Within LAK ΔSCF on r2SCAN geometries, an In atom (with a share of the trapped electrons; neighbours O at 2.07 and 2.21 Å; nearest metal Ga at 2.78 Å; 3.59 Å from the defect) at interstitial H (charge -1; as a hydroxyl; nearest metals In at 2.6 Å, Ga at 2.6 Å, Ga at 3.1 Å, In at 3.3 Å and Ga at 3.4 Å) in a-InGaZnO₄ at a low density of 5.53 g/cm³ (remark: not checked against measurements; a learned potential made the glass; metals trap two of the electrons, and in HSE06 such forms are almost never as stable as charge +1; without the cell's charged background, about 0.2 eV higher per unit of positive charge) is found to have a core-level In 3d binding-energy shift (relative to its element's mean in the defect-free film) of 0.03 eV.